Calculated properties

crystal; symmetry; case; measured; functional; remark; theoretical E_gap [eV]
CuAgCdGeTe4; No. 82; -; -; r²SCAN; doubtful: the gap is so narrow that the bands may be crossed or inverted; 0.1
tetragonal CHN; I4mm; at 3 GPa; -; HSE06+D3; -; 7.9
L12 Ni3Ge; No. 221; -3% biaxial strain parallel to (111); -; LDA; -; 0.0
tetragonal SrHfO3; I4/mcm; +2% biaxial strain in the (001) plane; unstrained SrHfO3 (cubic perovskite, Pm-3m): band gap = 6.1 eV; HSE; -; 5.6
In2GaN3; No. 164; ε_[0001] = +1.5%, uniaxial; -; LDA; -; 0.4
AgAuSn2; No. 123; -; -; HSE; -; 0.0
W2CSi; No. 44; -; -; HSE; -; 0.0
LaZn; Pm-3m; on the lattice of LuZn; unstrained LaZn (B2, Pm-3m): band gap = 0 eV (a metal, no gap); BLYP; -; 0.0
CsBeBrCl2; No. 9; -; -; MVS; -; 6.5
AgGa2AsSe2; No. 119; -; -; HLE17; -; 0.5
HfSeH2; No. 166; -; -; r2SCAN+D3(BJ); -; 0.9
Ba2La2O2Se3; C2/m; -; -; LDA; -; 1.7